DFT results

compound & space group & system & functional & remark & result \\
\hline
intermetallic MoNi$_{5}$ & F$\bar{4}$3m, #216 & Pb$_\text{Mo}$, 1/4 substitution & DFT-r2SCAN & - & substitution energy 1.1 eV \\
intermetallic SrAu$_{2}$In & P6$_{3}$/mmc, #194 & - & DFT-PBEsol & without LO-TO splitting & highest zone-center phonon frequency 139 cm-1 \\
intermetallic La$_{2}$Pd$_{2}$Sn & - & (100) slab, with a thickness of about 12 Å, orientation given in the ordered crystal's own axes & DFT-HSE06 & - & density of states within about 0.2 eV of the Fermi level 0.434 states/eV per atom \\
LaY2Ga3N6 & C2 & - & SOGGA & - & energy of mixing from LaGaN2 and YGaN2 in the P3121 structure -4.035 meV/atom \\
barium calcium iridium oxide (BaCaIr$_{2}$O$_{8}$) & C2, #5 & - & DFT-HSE06 & - & net magnetic moment 0.2 μB/atom \\
wurtz-stannite AgCd$_{2}$GaSe$_{4}$ & - & V$_\text{Se}^{0}$ (site 2 of 3), pure-element reservoirs, 32-atom supercell & DFT (LDA) & doubtful: it includes the strain energy of another functional's geometry & formation energy 3.1 eV \\
MnCo5Ga4 & P4/mmm & - & DFT-PBEsol & - & transverse speed of sound in a polycrystal 3.059 km/s; elastic Debye temperature 452.7 K \\
strontium iridium gallium germanide (Sr$_{2}$Ir$_{2}$GaGe) & P4mm, #99 & In$_\text{Ge}$, 1/4 substitution & DFT (LDA) & doubtful: it includes the strain energy of another functional's geometry & substitution energy 1.0 eV \\